Simulation summary

Calculations on a neutral Li interstitial defect in GeBi2Te4 in R3m (28-atom simulation cell, with respect to the elemental phases) with rVV10 yield an E_form of -0.75 eV. With r²SCAN+D3(BJ), we obtain for ordered SnS1.5Se0.5 in P2_1/m a calculated band-gap energy of 1.26 eV. With DFT (r2SCAN), we obtain for TaNbAsP in Imm2 an electronic density of states near the Fermi level (within about 0.2 eV) of 0.133 states/eV per atom. Calculations on ordered PtGe0.5Si0.5 (100) in Pmn2_1 (t_film = 7.3 Å) with PET-MAD-S 1.6 (machine-learned potential) yield a specific surface energy of 1.42 J m-2. Calculations on a Fe substitutional on Mo in WMoS2Se2 in P-6m2 (x_Fe = 25%) with r²SCAN+D3(BJ) yield a calculated gap between the highest occupied and lowest unoccupied levels of 0.000 eV. Calculations on a neutral Se vacancy (site 1 of 4) in Cd3HgSe4 in R3m (32-atom cell, from the pure elements) with PET-OMat-S (machine-learned potential) yield an E_form of 2.73 eV. With DFT (LDA), we obtain for a neutral Cu interstitial defect in ordered Sn0.125Si0.875 in Cmm2 (supercell of 24 atoms) (remark: doubtful) a total magnetic moment per cell of 0.003 Bohr magnetons and a largest atomic spin magnetic moment of 0.000 Bohr magnetons. With DFT (LDA), we obtain for GeCSi10 in Cm (remark: doubtful: the gap is so narrow that the bands may be inverted) a reciprocal of the direction-averaged inverse hole effective mass of 0.249 m_e. Calculations on MgIn2 in C2/m with PET-OMat-S (machine-learned potential) (remark: doubtful: it relaxed to a cell whose proportions differ from the given one's by over 8%) yield an enthalpy of formation of -0.06 eV per atom. With DFT (r2SCAN), we obtain for the (010) surface of Ba2Sn in Pnma (11.1 Å film) an IP of 2.45 eV. Calculations on the (110) surface of L10 FeNi in P4/mmm (7.0 Å film) with DFT (r2SCAN) yield an electronic density of states near the Fermi level (within about 0.2 eV) of 0.910 states/eV per atom, a spin polarization around the Fermi energy of -69.29 % and a largest atomic spin magnetic moment of 3.148 Bohr magnetons. With PBE+D3(BJ), we obtain for a neutral Te vacancy (next to 3 Bi) in BiSbSeTe2 in R3m (supercell of 35 atoms) an average outward breathing displacement of the defect's nearest neighbours of -0.189 Å and a maximum host-atom displacement of 0.236 Å. With RPBE, we obtain for the (110) surface of MnFePdSi in F-43m (4.1 Å film) a total magnetic moment per atom of 1.44 μB/atom. With DFT-PBEsol, we obtain for Y2ScGaN4 in R3m a reciprocal of the direction-averaged inverse hole effective mass of 0.584 m_e, a Voigt–Reuss–Hill shear modulus of 80.51 GPa, a VRH-averaged elastic modulus E of 211.1 GPa, a C11 of 323.9 GPa and a C12 of 138.7 GPa. Calculations on Fe3CoF8 in Cmmm with DFT-PBEsol (remark: doubtful: the moment doesn't fit the electron count, so bands are partly filled on this k-mesh) yield a calculated gap between the highest occupied and lowest unoccupied levels of 0.000 eV. Calculations on CsBiF6 in R-3 with HSE06@PBE yield a calculated Eg^dir of 5.067 eV.